Within r²SCAN ΔSCF on r²SCAN+rVV10 geometries, a surface Hf atom (bonded to 4 F and 4 O; 2.2 Å below the adsorbate-free surface's top heavy atom; one of 2 alike) beside intact adsorbed CoCp(CO)2 on HfO₂(1̄11) (monoclinic, fluorinated, F coverage 18.3 nm⁻²) (at a coverage of 0.76/nm²) (remark: its lab check passed, but had no case like this; the surface is metastable, as it has a lower form; its calibration, in a metal, may not carry over; a bond of the surface opens; less sure, as electrons probably drifted into a level that the hole pulls down; less sure for a transition metal in a compound) is found to have a BE(Hf 4f7/2) relative to E_vac of the surface prior to adsorption (single-line experimental calibration) of 24.76 eV.